DFT results

HSE06 ΔSCF on r2SCAN geometries gives an In atom (with a share of the trapped electrons; neighbours O at 2.12, 2.19, 2.24 and 2.30 Å; nearest metal Zn at 2.99 Å; 5.56 Å from the defect) at interstitial H (charge -1; as a hydroxyl; nearest metals In at 2.4 Å, Ga at 2.5 Å, In at 2.5 Å, In at 2.6 Å and Zn at 2.7 Å) in amorphous 4:1:1 indium-gallium-zinc oxide (remark: not checked against measurements; a learned potential made the glass; it may ionize in a larger cell; metals trap two of the electrons, and in HSE06 such forms are almost never as stable as charge +1; includes a lasting rearrangement of the glass; without the cell's charged background, about 0.2 eV higher per unit of positive charge) an In 3d chemical shift in binding energy, referenced to the average of all In sites in the defect-free film of -0.85 eV.
DD-r2SCAN gives Ca on Hf's site next to a vacancy of O in monoclinic HfO2 (P21/c) (on the O site with 3 Hf neighbours at a mean 2.08 Å, net spin 1 μB at charge -1 and 0 μB at charge -2, in a metastable form at charge -2) (remark: such values missed their lab check) a reorganization energy in charge state -1, from the optimized geometry of charge state -2 of 0.97 eV, a Huang–Rhys factor for lattice relaxation after the charge-state change -2 → -1, evaluated in charge state -1 of 27, an effective phonon frequency ħΩ for charge state -1 in the -1/-2 configuration coordinate diagram of 29 meV, a reorganization energy in charge state -2, from the optimized geometry of charge state -1 of 0.90 eV, a Huang–Rhys factor for lattice relaxation after the charge-state change -1 → -2, evaluated in charge state -2 of 26 and an effective phonon frequency ħΩ for charge state -2 in the -1/-2 configuration coordinate diagram of 27 meV.